First-principles data

MACE-MPA-0 (machine-learned potential) run on Mg4S3Te (P3m1) finished: elastic stiffness constant C44 = 12.50 GPa, VRH Poisson's ratio = 0.353, longitudinal sound velocity v_l (polycrystalline) = 5.113 km/s, polycrystalline transverse sound velocity = 2.438 km/s, Debye temperature derived from elastic moduli = 275.9 K
TPSS run on MnNbO4 (I-4m2) (remark: doubtful: it includes the strain energy of another functional's geometry) finished: enthalpy of formation = -2.11 eV atom⁻¹
GW (G0W0@PBE) run on cubic perovskite BaSnO3 finished: computed E_g^dir = 2.511 eV; vs expt.: smallest direct gap = 3.5 eV (cubic perovskite, approximate)
DFT-PBEsol run on Sc2Sb2SeTe5 (Cm) finished: computed band gap E_g = 0.19 eV